Calculated properties

Compound, System, Method, Remark, Energy with respect to 0.667 rock-salt MgO + 0.333 wurtzite ZnO [meV per formula unit]
(111)-oriented rock-salt MgO/ZnO superlattice, "alternating layers 2 and 1 cation planes thick, mechanically free", HSE06 on r2SCAN+rVV10 geometries, not checked against measurements, 87.2